{"formula": "NbMoCr2N2", "sg": "No. 99", "xc": "DFT-PBE", "formation enthalpy [eV per atom]": -0.53}